Formula, Space group, System, Functional, Remark, Result
half-Heusler ZrNiSn, F-43m, Ga on Sn's site, r2SCAN with HSE06 band edges, -, E(0/-1) - E_VBM 0.03 eV; E_CBM - E(0/-1) 0.55 eV
AgInGeTe4, I-4, In vacancy, r2SCAN+rVV10 with HSE06 band edges, further charges may be stable, E(0/-1) - E_VBM 0.03 eV; E_CBM - E(0/-1) 1.32 eV; E(-1/-2) - E_VBM 0.94 eV; E_CBM - E(-1/-2) 0.41 eV; E(-2/-3) - E_VBM 1.06 eV; E_CBM - E(-2/-3) 0.29 eV
Zn4V2O9, "P21, monoclinic", "Mo incorporated on the vanadium sublattice (Mo_V), site at 0.04 0.7 0.56, multiplicity 2, Wyckoff letter a", hybrid DFT (HSE06), further charges may be stable, E(+1/0) - E_VBM 3.29 eV; E_CBM - E(+1/0) 0.71 eV
Pr4Ga2O9, "P21/c, monoclinic", "Pr-site vacancy (V_Pr), 4e Wyckoff site, (x, y, z) = (0.17, 0.62, 0.57)", r2SCAN with HSE06 band edges, further charges may be stable; 4f levels left out, E(-1/-3) - E_VBM 1.78 eV; E_CBM - E(-1/-3) 3.37 eV